{"formula": "WS2", "case": "recoiling W atom, 2H polytype, bonded to 6 S, 150-atom cell at 0 K, at r2SCAN+rVV10's lattice, kicked about 3° off the line of one of its bonds, away from that neighbour, 42° from pointing at a bonded neighbour, 47° from the c axis, on a line that passes 1.3 Å from the S atom 3.8 Å ahead, one trajectory after a recoil of 20.6 eV", "xc": "r2SCAN molecular dynamics", "number of sulfur vacancies remaining": 0.00, "number of tungsten vacancies remaining": 1, "number of surviving interstitials, off-site atoms and antisites": 1, "number of atoms relocated to another lattice site of their own species": 0.00, "distance between the initial and final positions of the primary knock-on atom (PKA) [Å]": 3.0}